{"compound": "AuSb₄P₅", "space_group": "#1", "method": "r2SCAN+rVV10", "formation energy [eV atom⁻¹]": 0.01}
{"compound": "SrTh₂H₆", "space_group": "#129", "method": "r2SCAN meta-GGA", "formation energy [eV atom⁻¹]": -0.57}
{"compound": "MnVSe3F", "space_group": "C2/m", "method": "r2SCAN+rVV10", "formation energy [eV atom⁻¹]": -1.31}
{"compound": "CuInZrTe4", "space_group": "Cm", "method": "r2SCAN+rVV10", "formation energy [eV atom⁻¹]": -0.61}
{"compound": "CuZr₂MoN₄", "space_group": "#1", "method": "r2SCAN meta-GGA", "formation energy [eV atom⁻¹]": -1.13}
{"compound": "Sn₂Ge₂Sb₅", "space_group": "#166", "method": "r2SCAN+rVV10", "formation energy [eV atom⁻¹]": 0.10}
{"compound": "CuNbO₄", "space_group": "#57", "method": "r2SCAN meta-GGA", "formation energy [eV atom⁻¹]": -1.94}
{"compound": "AuAl5Si4", "space_group": "P-4m2", "method": "r2SCAN meta-GGA", "formation energy [eV atom⁻¹]": 0.03}
{"compound": "AuSbO", "space_group": "#2", "method": "r2SCAN+rVV10", "formation energy [eV atom⁻¹]": -0.72}
{"compound": "Si₃BN₅", "space_group": "#147", "method": "r2SCAN meta-GGA", "formation energy [eV atom⁻¹]": -1.25}
{"compound": "Al2RuO5", "space_group": "C2/c", "method": "r2SCAN+U", "formation energy [eV atom⁻¹]": -2.51}
{"compound": "Ba₂CuZrN₃", "space_group": "#129", "method": "r2SCAN+rVV10", "formation energy [eV atom⁻¹]": -1.09}